First-principles data

SrCaHf$_3$O$_8$ (strontium calcium hafnium oxide) [Cm] by r²SCAN → mean interatomic distance between calcium and its 6 nearest neighbouring atoms 2.431 Å, mean interatomic distance between strontium and its 6 nearest neighbouring atoms 2.514 Å